First-principles data

transition-state theory on ωB97M-V//r2SCAN+rVV10 with a CCSD(T) cluster correction gives the reaction Ge2H6(g) + H* → GeH3* + GeH4(g) (exchange with a surface group; the molecule's Ge atom gives one of its own H atoms to the leaving group, and takes the surface's) at a surface Si atom on H-covered Si(110) (1.25 nm² cell) (remark: not checked against measurements; a lower path may exist) a log10 of the rate constant of crossing the barrier in s⁻¹ (from the adsorbed state, 800 °C) of 5.7.

transition-state theory on HSE06-D3(BJ)//r2SCAN+rVV10 with a ωB97M-V cluster correction predicts that the reaction BCl3 → BCl2* + Cl* (dissociative adsorption) on clean α-quartz SiO2(0001) with its dangling bonds closed by Si-O-Si linkages (1.44 nm² cell) (remark: r2SCAN+rVV10 missed its lab check on barriers; may be largely strain) has a log10 of the rate constant of crossing the barrier in s⁻¹ (from the adsorbed state, 300 °C) of -18.8 and a log10 of the rate constant of crossing the barrier in s⁻¹ (from the adsorbed state, 400 °C) of -14.3.

transition-state theory on RPBE//r2SCAN+rVV10 gives the etch step (*GeH)(*Si)2SiF + HF(g) + H2O(g) → (*Si)2SiF2 + *GeH2 + H2O(g) (HF breaking the Si-Ge dimer bond, with H2O as the proton's relay) on Si0.5Ge0.5(100)-(2×1), with one H on each dimer atom (at the Si that starts bonded to F at 1.62, Si at 2.35, Si at 2.36 and Ge at 2.46 Å, whose 2.46 Å bond breaks, 1.22 nm² cell) (remark: r2SCAN+rVV10 missed its lab check on barriers; one random arrangement of the alloy) a log10 of the rate constant of crossing the barrier in s⁻¹ (from the adsorbed state, 25 °C) of -6.1 and a log10 of the rate constant of crossing the barrier in s⁻¹ (from the adsorbed state, 250 °C) of 1.1.